Calculations on TaNb2Si5Ge in P1 with PET-OMAD-S (machine-learned potential) yield a bulk modulus of 165 GPa.
Calculations on Au incorporated on the Zn sublattice in Ca2MgZnBi4 in C2 (on 1 of 4 sublattice sites) with r2SCAN meta-GGA yield a density of states within about 0.4 eV of the Fermi energy of 0.192 states/eV per atom.
With MACE-MPA-0 (machine-learned potential), we obtain for TiNb4C4 in I4/m an atomic volume of 12.3 Å3/atom.
Calculations on VSn2TaTe5Se3 in Pm with r²SCAN+D3(BJ) (remark: doubtful) yield a mixing energy relative to VSn2TaSe8 and VSn2TaTe8 in the P2/m structure of 31.51 meV per atom.
Calculations on P incorporated on the Se sublattice (next to 3 Mg and 1 Zn) in MgCd2ZnSe4 in P3m1 (on 1 of 16 sublattice sites) with HSE06 hybrid DFT yield a theoretical maximum gap around the Fermi energy of 1.672 eV, a theoretical energy gap between occupied and unoccupied states of 0.000 eV, a total spin magnetic moment of the cell of 1 Bohr magnetons and a largest atomic spin magnetic moment of 0.270 Bohr magnetons.
With r2SCAN meta-GGA, we obtain for PbTe2 in Pnnm a heat of formation of -0.26 eV atom⁻¹.
Calculations on a neutral missing Ni atom (next to 8 Co, 2 Cu and 2 Ni) in Co6Ni3Cu in Amm2 (simulation box of 30 atoms) with vdW-DF-C09 yield a density of states within about 0.4 eV of the Fermi energy of 1.102 states/eV per atom, a spin polarization near EF of -67.53 %, a total spin magnetic moment of the cell of 34.79 Bohr magnetons and a largest atomic spin magnetic moment of 1.660 Bohr magnetons.
Calculations on the (110) CdTe surface in P42/mnm (8.4 Å thick film) with DFT (PBEsol) yield a specific surface energy of 0.82 J m⁻².
With r2SCAN meta-GGA, we obtain for the (110) Sc4RhGa3 surface in P4/mmm (4.7 Å thick film) a specific surface energy of 1.35 J m⁻².
With vdW-DF, we obtain for Mo substituting for In (11-fold site) in Pd2In3 in P-3m1 (1 in 18) a density of states within about 0.4 eV of the Fermi energy of 0.393 states/eV per atom, a spin polarization near EF of 3.53 %, a total spin magnetic moment of the cell of 1.844 Bohr magnetons and a largest atomic spin magnetic moment of 1.874 Bohr magnetons.
With r2SCAN meta-GGA, we obtain for As incorporated on the Se sublattice (site 1 of 2) in Hg4SSe3 in Pmm2 (on 1 of 12 sublattice sites) a ΔE_sub of 1.21 eV.
Calculations on the (10-10) Sc3CuZn3Si2 surface in P-62m (16.6 Å thick film) with r²SCAN+D3(BJ) yield a density of states within about 0.2 eV of the Fermi energy of 0.390 states/eV per atom.
Calculations on the (110) surface of CoCu2Al2 in I4mm (6.3 Å film) with DFT (PBEsol) yield a theoretical VBM–CBM gap of 0.00 eV.
With PBEsol+DMFT, we obtain for Mn incorporated on the Sc sublattice in Sc2CdSe4 in I41/amd (on 1 of 8 sublattice sites) a highest long-lived on-site d-electron moment in the paramagnetic (PM) phase of 4.195 Bohr magnetons and a largest equal-time local magnetic moment of any d shell of 4.293 Bohr magnetons.
With r2SCAN meta-GGA, we obtain for a neutral Te vacancy (site 1 of 3) in Zn2SeTe in Cm (36-atom cell, from the pure elements) (remark: doubtful: it includes the strain energy of another functional's geometry) a ΔEf of 3.07 eV.
With HSE12, we obtain for Zr4AuGaN2 in P-6m2 a density of states within about 0.4 eV of the Fermi energy of 0.294 states/eV per atom.